{"compound": "monoclinic NbZn", "space_group": "#11", "method": "r²SCAN", "mean Nb-site bond distance (CN = 14) [Å]": 2.946}